Simulation summary

The (1 0 0) surface of potassium sodium chromium oxide (KNa₂CrO₄) (I4̄2m, #121) (5.7 Å thick layer) was studied in DFT-r2SCAN, where its largest spin moment on one atom equals 0.805 μB.
A neutral vacant silicon site (Va_Si) (site 3 of 7) in tin silicide (Sn₅Si₇) (Pmm2, #25) (in the tin-rich limit, using a cell of 24 atoms) was studied in DFT-PBEsol, where its formation energy equals 2.26 eV.
Within DFT-PBEsol, a niobium-for-selenium substitution (Nb_Se) in Gd₅Se₂O₁₀Br₃ (C2/m, #12) (1 of 4 replaced) is found to have a substitution energy of -3.35 eV.
Within PET-OMat-S (machine-learned potential), a neutral Se vacancy in YScAsSe (R3m) (52-atom cell, from the pure elements) is found to have a formation energy of 4.21 eV.
ScSeS (P1̄, #2) was studied in DFT-HSE06, where its computed widest gap near the Fermi level equals 1.955 eV and its computed gap between filled and empty levels equals 1.955 eV.
Within DFT-r2SCAN, chromium nickel boride (Cr₂NiB₂) (Immm, #71) is found to have a formation energy of -0.29 eV/atom.
Within DFT-HSE06, Rb₄Cd₄O₂Se₃S (P1, #1) is found to have an energy of mixing from Rb2Cd2OSe2 and Rb2Cd2OS2 in the C2/m structure of 1.395 meV/atom.
Ti substituting for Ge (6-fold site) in gamma-Ge3N4 (Fd-3m) (1 in 24) was studied in DD-r2SCANH, where its computed widest gap near the Fermi level equals 3.453 eV and its computed gap between filled and empty levels equals 3.453 eV.